reactant complex of the gas-phase oxidative addition Ru(dmbd)(CO)2 + SiH2Cl2 → RuH(SiHCl2)(dmbd)(CO)2, singlet; dmbd: 2,3-dimethylbutadiene by PW6B95-D3(BJ)//ωB97X-D3(BJ) (remark: not checked against measurements) => H − H(separated reactants) at 298 K -53.3 kJ mol⁻¹
hydrogen-terminated silicon (110) surface with one H atom on each topmost Si, reaction Si-H* + PCl3 → Si-Cl* + PHCl2, 1.25 nm² slab cell, gas phase at 10 Pa by transition-state theory on HSE06-D3(BJ)//r²SCAN+rVV10 (remark: r2SCAN+rVV10 missed its lab check on sticking probabilities) => log10 of the net rate per site in s⁻¹ at 150 °C, ignoring competing reactions -17.8, log10 of the net rate per site in s⁻¹ at 250 °C, ignoring competing reactions -14.4, log10 of the net rate per site in s⁻¹ at 350 °C, ignoring competing reactions -12.0, log10 of the net rate per site in s⁻¹ at 450 °C, ignoring competing reactions -10.2
loss of O⁻ from CrO2Cl(NH2) on gas-phase electron attachment to leave neutral CrOCl(NH2) by B2GP-PLYP-D3(BJ)//ωB97X-D3(BJ) (remark: not checked against measurements; the double hybrid and the other functionals disagree; spin-contaminated) => Eth (thermochemical, 0 K) 4.78 eV
Mo(110), with half a layer of O in threefold hollows (2×1), one impact of a neutral 25 eV Ar atom, incident along the normal, aimed at a point 0.1 Å from the highest Mo atom, on a line that passes 1.77 Å from O 1.1 Å above the top and 1.78 Å from O 1.1 Å above the top, slab at 0 K, depths below the host's highest atom, negative above it by r²SCAN molecular dynamics (remark: one trajectory, not a mean) => r(projectile–nearest atom) at t = 41.1 fs 2.47 angstrom, r(projectile–nearest atom) at t = 51.9 fs 2.78 angstrom, r(projectile–nearest atom) at t = 62.2 fs 3.01 angstrom, r(projectile–nearest atom) at t = 72.6 fs 2.99 angstrom, r(projectile–nearest atom) at t = 93.2 fs 3.33 angstrom, r(projectile–nearest atom) at t = 103.5 fs 3.65 angstrom
phosphorus-doped SiGe (F-43m) with a dopant concentration of 2.2×10²⁰ atoms/cm³ (0.926% of the silicon replaced), ordered alloy, neutral dopants in a periodic supercell, undoped r2SCAN lattice parameters, without SOC by DFT (r2SCAN) (remark: not checked against measurements) => M_rms·V_cell for dopant scattering of electrons (q = 0.38 Å⁻¹, states 0.00 eV from Ec) 29 eV Å³
clean Cu2O(111) slab, ligand transfer O* + SF4 → O-SF3* + F*, which hands F to a top Cu atom (originally bonded to 1 O), 1.24 nm² surface cell by r²SCAN+rVV10 (remark: its electronic state is in doubt; other bonds change too) => zero-point contribution to the reaction energy, referenced to the separated reactants and taken to the product -0.03 eV
α-quartz SiO2(0001) with 9.7 geminal silanols per nm², recoil ejection of OH from the surface, single trajectory, recoil energy 8.136 eV, whole OH group kicked along the outward surface normal, 1 O–Si bond to the surface, group's O atom 0.01 Å below the topmost atom, 1.44 nm² cell, 0 K by r²SCAN molecular dynamics => max. OH restoring force 4.21 eV/Å, OH displacement along the outward normal at peak force 0.71 angstrom, polar ejection angle θ of OH at the moment of escape 33 deg, E_trans,∥(OH) on clearing the surface 0.30 eV, KE_rot + KE_vib of OH as it clears the surface 0.00 eV, slab kinetic energy as OH clears the surface 0.46 eV
rutile TiO2 with 2 Al for Ti and 1 O vacancy in 8 formula units, lowest arrangement found, (101) film clamped to the lattice of SnO2, space group P1, the ideal rutile cell's axes by r²SCAN+rVV10 (remark: not checked against measurements; undoped rutile TiO2 comes out much too soft; includes local shifts around the defects) => mean polar off-centring of titanium along the a axis 0.091 angstrom, mean polar off-centring of titanium along the b axis 0.070 angstrom, mean Ti polar displacement along the c axis 0.059 angstrom
pristine RuAl (110) facet, C atom (bonded to 2 H, N and C) of intact adsorbed HNEtMe, areal coverage of 1.00 per square nanometer by r²SCAN ΔSCF on r²SCAN+rVV10 geometries (remark: its lab check passed, but had no case like this) => carbon 1s electron binding energy below the Fermi level after calibration against a single experimental peak 286.19 eV
Ge(110) surface with each topmost Ge atom bonded to one H atom, etch step (*Ge)(*GeH)GeF2 + HCl(g) → (*Ge)GeClF2 + *GeH2 (HCl breaking the Ge-Ge chain bond; once the site has reacted with 1 HF), 1.36 nm² surface cell by rev-vdW-DF2//r²SCAN+rVV10 (remark: not checked against measurements) => adsorption energy ΔE_ads of the unreacted species (more negative = more strongly bound) -0.27 eV, E_rxn (product minus isolated reactants) 0.40 eV, ΔE_rxn (separated reactants → product, best site found) 0.11 eV
HCOOH* → HCOO* + H* on Rh(111) precovered with 9.9 CO/nm², surface cell area 1.01 nm² by rev-vdW-DF2 (remark: this method missed its lab check on clean surfaces' barriers; the barrier may be too high, as the path starts above the reactants' lowest state; any barrier to entering the layer is left out) => Ea,app (from the gas-phase reactant) 0.09 eV
pair of neutral Ga and As atoms in vacuum, lowest-energy state found, classical scattering from the repulsive branch, as a function of c.m. collision energy by scalar-relativistic ωB97M-V (remark: not checked against measurements) => diffusion cross section at 100 eV 3.69 Å², diffusion cross section at 300 eV 2.34 Å², diffusion cross section at 1000 eV 1.33 Å², diffusion cross section at 3000 eV 0.679 Å²